wz-AlN:Zn,Hf with 4.17% Zn and 4.17% Hf as percentages of all cation sites, stress-free, one quasi-random Al44Zn2Hf2N48 cell, single domain / r2SCAN+rVV10 (remark: not checked against measurements) / piezoelectric coefficient e33: 1.63 C/m2 / piezoelectric coefficient e31: -0.61 C/m2 / piezoelectric coefficient e15: -0.31 C/m2 / effective e31 of a clamped film: -1.14 C/m2
the aqueous cleavage of the Si-O bond of Si(OH)3-OSiH3 (a cluster model of SiO2) by OH⁻, no further explicit waters, etchant at 1 mol/L, associative path / ωB97M-V/SMD//B3LYP-D4 (remark: this method missed its lab check; with so few waters the separated reactants lie too high, so the etchant seems too reactive) / ΔE_el(separated reactants → reactant complex): -91.1 kJ/mol / electronic energy of the first transition state (Si-O bond formation) relative to the separated reactants: -43.1 kJ/mol / electronic energy ΔE of the addition intermediate referenced to the free reactants: -96.9 kJ/mol / ΔE(TS2, Si–O cleavage) relative to separated reactants: -68.1 kJ/mol / electronic energy of the product complex relative to the isolated reactants: -87.0 kJ/mol
HfO₂ in space group Pca2₁ (No. 29), clamped to the polar phase's (011) plane at -3% biaxial strain, in its own lowest orientation / HSE06 on r2SCAN+rVV10 geometries (remark: not checked against measurements) / computed energy band gap: 6.1 eV
copper (110) surface, bare before adsorption, with 11.2 × 10¹⁴ Br atoms/cm² adsorbed, removal of one surface atom as CuBr2(g), 0.72 nm² cell / r2SCAN+rVV10 (remark: not checked against measurements; a rebuilt layer, which a real surface needn't reach; an upper bound) / lowest-energy removal cost among the sites examined, any ligands taken off the surface: 1.63 eV
diamond cubic Si in No. 227, Si vacancy, in its lowest form at each charge / HSE06 (remark: it may have changed its form) / (+2/+1) charge transition level above the VBM at +1% strain under uniaxial stress along [110], most favorable defect orientation: 0.019 eV
the gas-phase dissociative ionization e⁻ + SiCl3(OtBu) → SiCl2(OtBu) + Cl⁺ + 2 e⁻ / B2GP-PLYP-D3(BJ)//ωB97X-D3(BJ) (remark: not checked against measurements) / thermochemical reaction threshold ΔE(0 K): 17.62 eV
a-InGaZnO (In:Ga:Zn = 3:2:1), O atom (of a hydroxyl; neighbours In at 2.09 Å (which has 5 O), In at 2.19 Å (6 O); H at 0.985 Å; 0.98 Å from the defect) at interstitial H (charge +1; as a hydroxyl; nearest metals In at 2.5 Å, In at 2.7 Å, In at 2.7 Å, In at 2.9 Å and Ga at 2.9 Å) / r2SCAN ΔSCF (remark: a learned potential made the glass; without the cell's charged background, about 0.2 eV higher per unit of positive charge) / O 1s chemical shift in binding energy, referenced to the average of all O sites in the defect-free film: 1.27 eV
the reactant complex of the gas-phase oxidative addition Ir(MeCp) + NH3 → IrH(MeCp)(NH2), triplet / PW6B95-D3(BJ)//ωB97X-D3(BJ) (remark: not checked against measurements; strong spin-orbit coupling is left out) / H(298 K) − ΣH(free reactants, 298 K): -149.0 kJ/mol
InGaZnO₄ (amorphous, low density, 5.53 g/cm³), Zn atom (bonded to 4 O; 3.18 Å from the defect) at an O vacancy holding one H (charge -1; as H on metal; the missing O was bonded to 1 Ga and 2 Zn; nearest metals Ga at 1.6 Å, Zn at 2.4 Å, Zn at 2.8 Å, Zn at 3.3 Å and Ga at 3.3 Å) / r2SCAN (remark: not checked against measurements; a learned potential made the glass; metals trap two of the electrons, and in HSE06 such forms are almost never as stable as charge +1; without the cell's charged background, about 0.2 eV higher per unit of positive charge; with the core hole its sign may differ) / initial-state ΔBE(Zn 1s) vs. the Zn mean in the defect-free film: 0.37 eV / initial-state Zn 1s core-level binding energy shift relative to the same atom in the defect-free structure: -0.03 eV
clean C54-TiSi₂(001) surface, reaction [C4H7O]* + Hf(NMe2)4 → NMe2* + [C4H7O]Hf(NMe2)3* (Hf(NMe2)4 = tetrakis(dimethylamido)hafnium) at a full inhibitor layer of butanal (bound by butanal → C4H7O* + H*; 3.8 per nm²), less one molecule per cell,, 1.57 nm² cell, gas at 10 Pa / transition-state theory on r2SCAN+rVV10 (remark: not checked against measurements; an unconfirmed saddle; the slab has a lower form; with estimated vibrations) / base-10 logarithm of the Arrhenius A factor for reaction from the adsorbed precursor state in s⁻¹ at 250 °C: 8.1 / log10 of the first-order rate constant for reaction of the adsorbed species, in s⁻¹, at 250 °C: -3.1
wurtzite Al₀.₇₅Sc₀.₂₅N with Hf on 8.33% of the cation sites and C on 8.33% of the anion sites, stress-free, one quasi-random Al32Sc12Hf4C4N44 cell, uniform polarization reversal through the layered hexagonal structure / r2SCAN+rVV10 (remark: this method missed its lab check; real films switch at far lower fields) / intrinsic coercive field from max. dE/dP along the path, forward switching: 13.9 MV/cm / backward-switching intrinsic E_c, from the steepest gradient of the energy–polarization path: 11.3 MV/cm
gas-phase reaction Se(iPr)2 → Se(iPr) + iPr / a collision-limit estimate on ωB97M(2)//PBE0-D3(BJ) (remark: not checked against measurements) / upper-limit estimate of log10(k_∞ / s⁻¹) at T = 200 °C: -9.5 / upper-limit estimate of log10(k_∞ / s⁻¹) at T = 300 °C: -4.2 / upper-limit estimate of log10(k_∞ / s⁻¹) at T = 400 °C: -0.6
S on P's site in free-standing monolayer phosphorene / dielectric-dependent range-separated hybrid r2SCAN / most stable charge state for E_F at midgap: 0.00 e / stable charge state, max.: 1 e / smallest stable q (signed): -1 e
SiN⁺ + H + 2e⁻ channel in electron ionization of gaseous HNSi, parent molecule: iminosilylene / r2SCAN-D4//ωB97X-D3(BJ) (remark: not checked against measurements) / thermochemical reaction threshold ΔE(0 K): 15.43 eV
breaking of the Si–N bond by an aqueous HF₂⁻ ion in a Si(OSiH₃)₂(NH₂)-NHSiH₃ cluster representing silicon oxynitride, 3 further explicit waters, etchant at 1 mol/L, associative path / ωB97M-V/C-PCM//B3LYP-D4 (remark: this method missed its lab check) / complexation free energy at 25 °C (reactant complex minus separated reactants): 47.7 kJ/mol / Gibbs free energy of the first transition state (Si-F bond formation) relative to the separated reactants at 25 °C: 56.2 kJ/mol / Gibbs energy change from the separated reactants to the first intermediate (adduct) at 25 °C: -11.0 kJ/mol / Gibbs free energy of TS2 (Si–F bond formation) relative to the separated reactants at 25 °C: 25.0 kJ/mol / ΔG(separated reactants → adduct Int2) at 25 °C: -17.4 kJ/mol / TS3 free energy referenced to the free reactants (H transfer, 25 °C): 10.5 kJ/mol
bare W(110) surface, ordered monolayer of the thiol C6H5F9S (R-SH → RS* + ½ H2, R = 1H,1H,2H,2H-perfluorohexyl), 3.54 molecules per nm², 1 per cell / rev-vdW-DF2 (remark: this kind of calculation missed its lab check) / d_SAM (top uncoated-surface atom to top adsorbate atom, excl. H): 9.7 Å
amorphous ternary oxide containing indium and gallium in a mole ratio of 1 to 1, O atom (bonded to 2 In and 1 Ga; 3.30 Å from the defect) at an O vacancy (charge 0; the missing O was bonded to 1 In and 2 Ga; nearest metals Ga at 1.6 Å, In at 2.2 Å, Ga at 3.1 Å, Ga at 3.7 Å and In at 3.8 Å) / LAK on r2SCAN geometries (remark: such values missed their lab check; a learned potential made the glass) / ¹⁷O quadrupole coupling constant (C_Q): 4.47 MHz
SiH4 adsorbed on 4H-SiC(0001), with one H on each top Si atom, coverage 1.02 per nm², intact / r2SCAN+rVV10 / deformation energy of the substrate: 0.00 eV / energy cost of distorting the adsorbate from its free geometry to its adsorbed geometry: 0.00 eV / E_int between the deformed adsorbate and surface: -0.13 eV / non-local van der Waals contribution to the adsorption energy: -0.10 eV / change in zero-point energy upon adsorption: 0.02 eV / highest harmonic wavenumber of the adsorbate: 2237 cm⁻¹
CoSi₂ in No. 225, freestanding NW (wire axis ∥ [100], D = 1.64 nm), 90 atoms per repeat, as Co30Si60 / RPBE on rescaled r2SCAN geometries (remark: this method missed its lab check on elements' work functions; partly reconstructed from the ideal cut) / work function Φ: 4.49 eV
thermal-mode ALD of NiSi, step 1 Ni(CO)₄, step 2 SiH₄, on the NiSi(111) growth surface with both Ni and Si in the terminating layer, doses: 10 Pa for 2 s then 100 Pa for 10 s, with 5 s purges / a mean-field microkinetic model on rev-vdW-DF2 (worse than guessing on published processes) (remark: this model missed its lab check; growth from the precursor alone may be false; the model has no sink for the precursor's carbon, so any that stays limits growth; unlimited, CVD-like growth from an endless supply of gas, off the film's composition, with solid C favoured; the amount may depend on the film's assumed reach) / net Ni gain per ALD cycle at a substrate temperature of 300 °C: 58 atoms/nm² / net Si gain per ALD cycle at a substrate temperature of 300 °C: 120 atoms/nm² / net Ni gain per ALD cycle at a substrate temperature of 400 °C: 93 atoms/nm² / net Si gain per ALD cycle at a substrate temperature of 400 °C: 190 atoms/nm²
dissociation of adsorbed CH₃CH₂I into adsorbed CH₃CHI and H on Mo(110) / r2SCAN+rVV10//rev-vdW-DF2 (remark: the same calculation in rev-vdW-DF2 missed its lab check; the path may rise further; only an estimate, as no saddle converged; a reactant or product has no intact minimum; further bonds break past the saddle) / reaction barrier measured from the adsorbed reactant: 0.29 eV / transition-state energy relative to the gas-phase reactant: -1.26 eV
gaseous SeOF⁻, singlet, anion of: fluorooxoselenium / PBE0-D3(BJ)//ωB97X-D3(BJ) / singlet–triplet electronic energy gap (E_T − E_S): 0.26 eV
dissociation of adsorbed SiH₃ into adsorbed SiH₂ and H on Ir(111) / optB88-vdW//rev-vdW-DF2 (remark: not checked against measurements) / energy of reaction with all species adsorbed separately: -0.97 eV
gas-phase DEA channel NiCl₂(C₂H₄) + e⁻ → NiCl₂⁻ + C₂H₄ / r2SCAN-D4//ωB97X-D3(BJ) (remark: not checked against measurements) / thermochemical reaction threshold ΔE(0 K): -1.98 eV